First-principles data

With DFT-PBEsol, we obtain for tetragonal Pt-Ag compound Pt3Ag5 (P4/mmm) a softest optical mode frequency at q = 0 (negative if unstable) of 40.64 cm⁻¹.
Calculations on Mg2Al2Se3Te2 (P-3m1) with PET-OMAD-S+D3(BJ) (machine-learned potential) yield a softest optical mode frequency at q = 0 (negative if unstable) of 32.46 cm⁻¹.